When IrPtPd2Ge4 [Pm] is calculated with PBEsol, the E_form is -0.49 eV/atom.